We ran DFT (PBE) on the In(W) defect in hexagonal ordered W0.5Mo0.5Se2 [P-6m2] (1-in-4 replacement) (remark: doubtful: it includes the strain energy of another functional's geometry) and found that its energy of substitution is 4.16 eV.
When the Cd(Sc) defect (site 2 of 3) in trigonal ScYN2 [P3m1] (1-in-9 replacement) is calculated with DFT (PBE), the energy of substitution is 5.79 eV.
We ran RPBE on Pb substituting for Na (11-fold site) in hexagonal Na3Sb [P63/mmc] (1 in 18) (remark: doubtful: it includes the strain energy of another functional's geometry) and found that its energy of substitution is 1.02 eV.
We ran PET-MAD-S 1.6 (machine-learned potential) on the Ge(Sn) defect in zinc blende Sn0.5Si0.5 (1-in-16 replacement) and found that its energy of substitution is -0.14 eV.
We ran PBE+D3(BJ) on the Cu(K) defect in tetragonal ordered Rb0.5K0.5Cl [P4/mmm] (1-in-8 replacement) (remark: doubtful: it includes the strain energy of another functional's geometry) and found that its energy of substitution is 4.13 eV.
We ran DFT (PBEsol) on the Ga(Zn) defect in cubic ZnN2O6 [Pa-3] (1-in-4 replacement) and found that its energy of substitution is 1.35 eV.
We ran r2SCAN meta-GGA on Sb substituting for Si in Mg2GeSiN4 [P21] (1 in 4) (remark: doubtful: it includes the strain energy of another functional's geometry) and found that its energy of substitution is 6.38 eV.
When the In(Ge) defect (site 2 of 2) in monoclinic ordered Ge0.75Si0.25O2 [C2] (1-in-6 replacement) is calculated with DFT (PBE) (remark: doubtful: it includes the strain energy of another functional's geometry), the energy of substitution is 2.97 eV.
When the Cl(O) defect (6-fold site) in tetragonal Sr2HfZrO6 [I4/m] (1-in-24 replacement) is calculated with r2SCAN meta-GGA (remark: doubtful: it includes the strain energy of another functional's geometry), the energy of substitution is 5.22 eV.
When O substituting for N (site 3 of 6) in GaAlN2 [P3m1] (1 in 24) is calculated with RPBE (remark: doubtful: it includes the strain energy of another functional's geometry), the energy of substitution is -0.77 eV.
We ran r2SCAN+D3(BJ) on the Cl(S) defect (site 2 of 3) in trigonal ordered CdS0.75Te0.25 [P3m1] (1-in-12 replacement) (remark: doubtful: it includes the strain energy of another functional's geometry) and found that its energy of substitution is 0.72 eV.
We ran r2SCAN meta-GGA on the Pd(Ag) defect (site 2 of 2) in orthorhombic Ag3Cu3Sn2 [Pmm2] (at a (100) biaxial strain of -0.75% (ordered structure's axes), site fraction 1/12) (remark: doubtful: it includes the strain energy of another functional's geometry) and found that its energy of substitution is -1.18 eV.